Computed values

Ac<sub>2</sub>CrO<sub>6</sub> (space group #15) (temperature: 600, mass of: Ac, mass: 138.9) was studied in Boltzmann equation in r2SCAN+U, with Ac's mass set to 138.9, where its mean fractional linewidth ⟨Γ/ω⟩ at T = 600 K from the phonon BTE (r2SCAN+U, one element assigned a different mass) equals 9.84 %.

Within Boltzmann equation in r2SCAN+U, with La's mass set to 52, orthorhombic perovskite lanthanum orthochromite (temperature: 600, mass of: La, mass: 52.0) is found to have a mean fractional linewidth ⟨Γ/ω⟩ at T = 600 K from the phonon BTE (r2SCAN+U, one element assigned a different mass) of 3.86 %, a coherence fraction κ<sub>C</sub>/κ<sub>L</sub> at 600 K (r2SCAN+U, BTE, one element's mass changed) of 19.97 %, a relative contribution of four-phonon processes to the scattering of heat-carrying modes at 600 K, from the r²SCAN+U Boltzmann transport equation with the atomic mass of one element modified of 12.9 % and a κ-weighted median phonon MFP at 600 K with mass substitution on one element (Boltzmann transport, r2SCAN with Hubbard U) of 13.6 nm.